DFT results

Within r2SCAN meta-GGA, vacancy-ordered double perovskite Rb$_{2}$MoBr$_{6}$ is found to have a magnetic moment of 0.22 μB/atom.